First-principles data

Within r2SCAN+U, Na2FeF6 [P-31m, no. 162] is found to have a volumetric mass density of 3.17 g/cc and an energy relative to competing phases of 31 meV per atom.
NaScV3O5 [P2/m, no. 10] was studied in r2SCAN+U, where its E_f equals -2.54 eV atom⁻¹.